Simulation summary

Within HSE06, the hydrogen-beryllium pair (H_i–Be_Si) in 4H-silicon carbide is found to have a (0/-) acceptor level above the valence band of 0.23 eV and a (0/-) acceptor level below the conduction band of 2.91 eV.
Within HSE06, a native phosphorus interstitial (P_i) in chalcopyrite-type zinc silicon phosphide is found to have a (2+/+) double donor level above the valence band of 0.08 eV, a (2+/+) double donor level below the conduction band of 1.90 eV, a (+/0) donor level above the valence band of 0.98 eV, a (+/0) donor level below the conduction band of 1.01 eV, a (0/-) acceptor level above the valence band of 1.31 eV and a (0/-) acceptor level below the conduction band of 0.67 eV.